DFT results

According to DFT-r2SCAN, rhombohedral RhCdO3 (space group R-3) has a bulk modulus of 160 GPa.
According to DFT-r2SCAN, Ca9As2Se6 (space group Cmcm) has a bulk modulus of 46 GPa.
According to r2SCAN+U, triclinic GaCu5Ge5BO18 (space group P1) has a bulk modulus of 70 GPa.
According to DFT-r2SCAN, Ti2AuC (space group P4/nmm) has a bulk modulus of 183 GPa.